Calculated properties

According to PBE, Be in P4<sub>2</sub>/mnm (remark: doubtful: it includes the strain energy of another functional's geometry) has an energy with respect to the hexagonal close-packed structure of 52.75 meV atom⁻¹.
At the LDA level, Cu in Fd-3m (remark: doubtful: it includes the strain energy of another functional's geometry) shows an energy with respect to the hexagonal close-packed structure of 183.7 meV atom⁻¹.
At the PET-OMat-S (machine-learned potential) level, Hf in Fm-3m shows an energy with respect to the hexagonal close-packed structure of 78.74 meV atom⁻¹.
According to AM05, fcc Ru (remark: doubtful) has an energy with respect to the hexagonal close-packed structure of 129.6 meV atom⁻¹.